First-principles data

With HSE06, we obtain for a (001)-oriented tetragonal Al2GeSe surface (I-42d) (a half layer of Al termination above GeSe, from the bulk band edges) a VBM depth below vacuum of 6.0 eV.